DFT results

Compound, Symmetry, Functional, Remark, Result
strontium iron oxide Sr4Fe3O10, P-1, r2SCAN+U, -, effective density of states in the valence band at 300 K 8.6e+19 cm⁻³; ΔE to next VB (same spin) 0.02 eV; separation of the valence-band edges of the two spin channels 0.59 eV
magnesium palladium antimonide Mg2Pd8Sb, C2/m, DFT-r2SCAN, "metallic, and in good metals electrons carry most of the heat", Pugh's ductility index (B/G) 3.53; longitudinal speed of sound 4.44 km s⁻¹; transverse speed of sound 2.01 km s⁻¹; mean sound velocity vm 2.27 km s⁻¹; θD 270 K; minimum lattice thermal conductivity 0.75 W/mK